Calculated properties

PBEsol on r2SCAN geometries run on Ti3SiC2 (space group P63/mmc), Ag migration by the vacancy mechanism, on Si's site, paired with a vacancy of Si (remark: not checked against measurements) finished: solute-vacancy binding energy (positive if they attract) = 0.00 eV
G0W0@ωB97X-D3(BJ)//ωB97X-D3(BJ) run on gaseous Nb(O)Et3, name: triethyloxoniobium (remark: not checked against measurements) finished: binding energy of occupied level 1 (counted from the highest, with levels of like energy grouped) = 9.5 eV, binding energy of occupied level 2 (counted from the highest, with levels of like energy grouped) = 11.7 eV, binding energy of occupied level 3 (counted from the highest, with levels of like energy grouped) = 11.8 eV, binding energy of occupied level 4 (counted from the highest, with levels of like energy grouped) = 12.5 eV, binding energy of occupied level 5 (counted from the highest, with levels of like energy grouped) = 12.8 eV, binding energy of occupied level 6 (counted from the highest, with levels of like energy grouped) = 12.9 eV
DFT-r2SCAN run on near-interface In_Hf in an a-HfO2/a-InGa3Zn2O8 stack, layer: amorphous HfO2, distance from interface 2: 1.4 Å, bonded atoms: 6 O (remark: one site in one model; a metastable level in HSE06; the glass itself may hold the carrier; the same calculation in HSE06 missed its lab check) finished: transition level above valence band of amorphous InGa3Zn2O8 (0/-1) = 0.19 eV
one-shot HSE06 on r2SCAN+rVV10 orbitals and geometries run on a free-standing (-111) film of 6 cation layers cut from monoclinic (P21/c) ZrO2, 2×1 cell, bare, doped with 2 Al for Zr and 1 O vacancy per 89 Å² cell, dopants in the middle layers (remark: not checked against measurements) finished: solution energy (taking up corundum and giving off monoclinic ZrO2) = 1.550 eV per Al